Within PBEsol+D3(BJ), CuAu (P4/mmm) (on the lattice of CuIn) is found to have a density of states within about 0.2 eV of the Fermi level of 0.328 states/eV per atom.